Simulation summary

At the HSE level, NaSc2BiO6 (R3) (at 16 GPa) shows a relative volume change of -9.724 %.
According to r²SCAN, LaScNi$_2$Sn$_2$ (P$\bar{3}$m1, No. 164) (at 1 GPa) has a relative volume change of -1.084 %.
According to r²SCAN, Al2PAs (P3m1) (at 1 GPa) has a relative volume change of -1.165 %.
According to HSE, Ga$_3$AlPAs$_3$ (R3m, No. 160) (at 2 GPa) has a relative volume change of -2.445 %.
At the r²SCAN level, YV2Ga2 (I4/mmm) (at 20 GPa) shows a relative volume change of -12.46 %.
At the HSE level, HgPbS$_2$ (P$\bar{4}$m2, No. 115) (at 2 GPa) shows a relative volume change of -3.877 %.
According to r²SCAN, GaAl$_2$Sb$_3$ (P3m1, No. 156) (at 6 GPa) has a relative volume change of -8.534 %.
According to r²SCAN, Si$_2$GeSn (R3m, No. 160) (at 4 GPa) has a relative volume change of -4.863 %.
At the r²SCAN level, GeSi5 (P3m1) (at 0.5 GPa) shows a relative volume change of -0.528 %.
At the r2SCAN+D3(BJ) level, HfZr$_2$Se$_3$Te$_3$ (P3m1, No. 156) (at 1.5 GPa) shows a relative volume change of -4.524 %.
At the r²SCAN level, SrMg2H6 (P4/mmm) (at 12 GPa) shows a relative volume change of -17.69 %.
At the r2SCAN+rVV10 level, Hf3ZrSe8 (P-3m1) (at 2 GPa) shows a relative volume change of -5.179 %.
At the GGA-PBEsol level, BeZnS$_2$ (P$\bar{4}$m2, No. 115) (at 3 GPa) shows a relative volume change of -3.140 %.
According to r²SCAN, InGa$_2$AlO$_6$ (R$\bar{3}$, No. 148) (at 10 GPa) has a relative volume change of -4.752 %.
According to HSE, AuGaO$_2$ (R$\bar{3}$m, No. 166) (at 10 GPa) has a relative volume change of -5.072 %.
According to r²SCAN, CsK3H4 (I4/mmm) (at 1.5 GPa) has a relative volume change of -9.265 %.